First-principles data

| crystal | space group | system | method | result |
|---|---|---|---|---|
| cubic Ba2ZrRhO6 | Fm-3m | zirconium-site hafnium, 1/4 substitution | DFT-r2SCAN | cell parameter a 8.179 Å; ⟨d_NN⟩ (dopant site, 6-fold coordination) 2.068 Å; volumetric strain based on volume per atom -0.335 % |
| tetragonal Au2CuIn2Sn | P-4m2 | copper-site palladium, 1/4 substitution | DFT-r2SCAN | cell parameter a 4.550 Å; unit-cell parameter c 6.406 Å; ⟨d_NN⟩ (dopant site, 4-fold coordination) 2.836 Å; volumetric strain based on volume per atom 0.337 % |